Calculated properties

## Ba3LuIr2O9 [P63/mmc]
r2SCAN results
5p orbital population per Ba atom (occupied states): 5.9
barycentre of the filled part of the Ba 5p band referenced to the Fermi energy: -12.06 eV
5d orbital population per Lu atom (occupied states): 1.4
barycentre of the filled part of the Lu 5d band referenced to the Fermi energy: -3.82 eV
4f orbital population per Lu atom (occupied states): 14
barycentre of the filled part of the Lu 4f band referenced to the Fermi energy: -2.84 eV

## Au6 Pd2 Pt1 [C2/m]
r2SCAN results
N(EF): 0.32 per eV per atom